CoGeIrMn (space group #216)
functional: DFT-PBEsol
elastic constant C12: 207.7 GPa
elastic constant C44: 109.5 GPa
largest spin moment on one atom: 3.292 μB
Poisson's ratio (Hill average): 0.357
longitudinal speed of sound in a polycrystal: 5.197 km/s
transverse speed of sound in a polycrystal: 2.448 km/s